DFT results

[ωB97M-V/SMD//B3LYP-D4 with no outer waters] aqueous [ReO3(H3SiO4)(H2O)2], distorted octahedral, singlet, ligand bound by 1 O, protonated at O ×3; ligand, in any protonation state: silicate: WBI between Re and the ligand's donor O = 0.55, min. WBI(Re=O) = 1.48, highest Re–oxo Wiberg bond order = 1.56, lowest Re–H2O bond order (Wiberg) = 0.20, largest Re–O(water) Wiberg bond index = 0.21